Computed values

formula, space group, method, remark, computed energy gap [eV]
GaAl2, Fddd, r2SCAN, -, 0.00
Rb4Y3NpS8, "R-3m, #166", HSE06, -, 1.86
Tl3U2PuTe6, "C2/m, #12", HSE06, -, 1.05
Hf3Ni4As4, I-42m, HSE06, -, 0.76
CsLi2CeCl6, R-3, r2SCAN+U, -, 2.16
InNbF5, "Imma, #74", HSE06, -, 2.31
C13H10N2O, P21, HSE06, -, 3.43
YPS, Pnma, HSE06, -, 0.32
scandium monochloride, "R-3m, #166", HSE06, -, 0.00
Ba2UPuS6, P21/c, HSE06, -, 1.76
PdNpCl6, "C2/m, #12", r2SCAN+rVV10, -, 1.21
CsPr(SeO4)2, "P-3, #147", HSE06, 4f levels left out, 6.18